| Formula | Symmetry | System | Method | Remark | Result |
|---|---|---|---|---|---|
| RuY3 (100) surface | Pnma, #62 | slab thickness = 7.2 Å | r2SCAN+rVV10 | doubtful: it includes the strain energy of another functional's geometry | γ_surf 1.19 J/m² |
| AsIn3P2 | Pmm2, #25 | Sn_P defect (site 3 of 3), substituted fraction x = 1/8 | HSE06 | doubtful | total spin magnetic moment of the cell 0.005 μ_B; maximum site-projected spin moment 0.000 μ_B |
| LiZn | Cmmm, #65 | - | PET-MAD-S 1.6 (machine-learned potential) | - | ΔEf -0.21 eV per atom |
| AgAuNi4Sn4 | Pm, #6 | As_Sn defect (site 2 of 4), doped with 25% arsenic | PW91 | - | mean density of states in a window of roughly ±0.4 eV centred on EF 0.394 states/eV per atom |
| ReTi (010) surface | Cmmm, #65 | slab thickness = 13.7 Å | PBE | - | mean density of states in a window of roughly ±0.2 eV centred on EF 1.179 states/eV per atom |
| N2OTi2 (010) surface | Cmc21, #36 | slab thickness = 9.0 Å | MACE-MPA-0 (machine-learned potential) | - | γ_surf 1.22 J/m² |
| TaWMo2Se8 | Pmm2 | I substituting for Se (next to 1 Mo and 2 W), 1 in 16 | PBE+D3(BJ) | - | a 3.330 Å; unit-cell edge length b 12.62 Å; unit-cell edge length c 5.769 Å; avg. dopant–NN distance (3 neighbors) 2.735 Å; volume change per atom 0.538 % |
| KC | Immm | (100) surface, 7.0 Å film | PBE+D3 | - | EA 0.92 eV |